First-principles data

tetragonal Al2LuLaO6 in #121 | SevenNet-0+D3(BJ) (machine-learned potential) (remark: without LO-TO splitting) | ω_max(Γ): 760 cm^-1
trigonal MgGeZnO3 in #156 | GGA-PBEsol | electron effective mass: 1.40 m_e